Computed values

At the r2SCAN+rVV10 level, cubic Zr3HgO(221) (Pm-3m, no. 221) shows a surface energy γ of 1.8 J/m².
At the r2SCAN meta-GGA level, orthorhombic CaHo2ZrN4(101) (Fmm2, no. 42) shows a surface energy γ of 1.1 J/m².